Calculated properties

crystal	space group	case	method	result
Hf7TiO16	F-43m	-	DFT (PBEsol)	magnetization M 0.00 μB/atom
Ag₂NiO₃	C2/m, no. 12	-	r2SCAN+U	calculated energy gap 0.00 eV
Sc₃O₄	Fd-3m, no. 227	-	DFT (PBEsol)	magnetization M 0.00 μB/atom
Cu3ZrTeI5	P31	temperature: 300	Boltzmann equation in r2SCAN+rVV10	average lattice thermal conductivity at room temperature (r2SCAN+rVV10) 0.53 W/m-K; smallest principal value of the lattice thermal conductivity tensor at room temperature from the Boltzmann transport equation with r²SCAN 0.40 W/m-K; ratio of κL in the most conductive direction to that in the least conductive at room temperature (Boltzmann transport, r²SCAN) 2.04; mean ratio of phonon line width to phonon frequency at room temperature (DFT-BTE, r2SCAN) 5.81 %; off-diagonal fraction κOD/κL at room temperature (BTE, r2SCAN) 25.93 %
NaAgAl₃Si	P4/nmm, no. 129	-	r2SCAN meta-GGA	shear elastic modulus 30 GPa; Young modulus 77 GPa
Hg₃ZnS₄	Pmn2₁, no. 31	-	AMSET without the carriers' screening of phonons (r2SCAN's bands fitted to HSE06's, with spin-orbit coupling)	AMSET-calculated hole mobility μh at 600 K 6 cm²/Vs; peak thermoelectric power factor (PF) for holes calculated with AMSET at 600 K 10.4 μW/(cm K²); AMSET thermopower at 600 K for 10¹⁹ cm⁻³ hole doping 459 μV K⁻¹; maximum p-type thermoelectric figure of merit at 600 K (assumed κL) 0.42; hole drift mobility along the second-best axis at T = 600 K from AMSET 6 cm²/Vs; polar optical phonon scattering rate of holes in the pure crystal at 600 K 260.3 per ps
LiSc2O3	C2/m	-	r2SCAN meta-GGA	shear elastic modulus 100 GPa; Young modulus 245 GPa
Sn₄Sb	C2/m, no. 12	-	r2SCAN meta-GGA	crystal density 6.89 g/cm^3; E_hull (compound itself excluded from the hull) 114 meV atom⁻¹; cohesive energy of the solid 3.01 eV per atom; N(EF) 0.52 per eV per atom
Cu₃AgP₈	Pc, no. 7	-	HSE06 hybrid DFT	calculated smallest valence-to-conduction band separation at the same k-point 1.56 eV
MgVO3	Cmcm	temperature: 300	Boltzmann equation in PET-OMat, on a structure that the potential relaxed and DFT didn't	directionally averaged lattice contribution to the thermal conductivity at room temperature (MLFF + BTE) 10.82 W/m-K; largest eigenvalue of the κl tensor at room temperature (MLIP + BTE) 10.99 W/m-K; Boltzmann-transport lattice thermal conductivity κl along the poorest-conducting direction at room temperature from a machine-learned force field 10.65 W/m-K; highest-to-lowest directional ratio of lattice thermal conductivity κl at room temperature obtained by solving the BTE with a machine learning potential (MLP) 1.03; average lattice thermal conductivity without isotope scattering at room temperature from the Boltzmann transport equation with a machine-learned interatomic potential 10.89 W/m-K; average phonon linewidth-to-frequency ratio at room temperature from the Boltzmann transport equation with a machine-learned interatomic potential 1.86 %
Ag6Sn3Ge3Si4P12	Cm	-	r2SCAN+rVV10	ΔEf -0.13 eV per atom
Cs₈HgTl₄In₆	R3c, no. 161	temperature: 300	r2SCAN+rVV10	largest principal value of the r2SCAN BTE lattice thermal conductivity tensor at room temperature 0.22 W/m-K; average lattice thermal conductivity κL at room temperature without isotope scattering (Boltzmann transport equation, r2SCAN) 0.21 W/m-K; four-phonon scattering fraction for heat-carrying modes at room temperature from the Boltzmann transport equation with r2SCAN 9.6 %; Λ50 at room temperature (phonon BTE, r2SCAN) 19.4 nm; κL along a at room temperature (BTE, r2SCAN) 0.20 W/m-K; lattice thermal conductivity along the b axis at room temperature (BTE, r2SCAN) 0.20 W/m-K
V₂RuSi	Ama2, no. 40	-	r2SCAN meta-GGA	calculated energy gap 0.00 eV
cubic zinc peroxide	-	-	r2SCAN+rVV10	shear elastic modulus 74 GPa; Young modulus 193 GPa
GeSi₃	P-4m2, no. 115	-	r2SCAN+rVV10	shear elastic modulus 66 GPa; Young modulus 160 GPa
LiSiB₆	Cmce, no. 64	-	HSE06 hybrid DFT	calculated energy gap 2.35 eV
HoCuO₃	Pnma, no. 62	-	r2SCAN+U	bulk modulus 193 GPa
SrPbSeS	P4/mmm, no. 123	-	r2SCAN+rVV10	ΔEf -1.56 eV per atom
WMo₂Se₂S₄	P3m1, no. 156	(0001)-oriented surface	r2SCAN+rVV10	E_surf 0.13 J m-2
Sc₇Zn₂B₁₀	Cmmm, no. 65	-	r2SCAN meta-GGA	V/N 11.8 Å³/atom
CaV4O11	C2/m	(100) surface	r2SCAN meta-GGA	ionization energy 8.73 eV
Y₄ZrRh₂N	C2/c, no. 15	spin-orbit: if heavy	r2SCAN meta-GGA	r2SCAN resistivity of a square wire of width 8 nm at room temperature, including any spin-orbit correction 132.2 μΩ·cm
AsP7	P3m1	-	HSE06 hybrid DFT	V/N 26.7 Å³/atom
GaAlO₃	R32, no. 155	-	r2SCAN meta-GGA	κL along a at room temperature (BTE, r2SCAN) 14.28 W/m-K; lattice thermal conductivity along the b axis at room temperature (BTE, r2SCAN) 14.28 W/m-K; lattice thermal conductivity along the c axis at room temperature (BTE, r2SCAN) 15.73 W/m-K; Λ50 at room temperature (phonon BTE, r2SCAN) 63.3 nm; average lattice thermal conductivity κL at room temperature without isotope scattering (Boltzmann transport equation, r2SCAN) 14.87 W/m-K; four-phonon scattering fraction for heat-carrying modes at room temperature from the Boltzmann transport equation with r2SCAN 3.2 %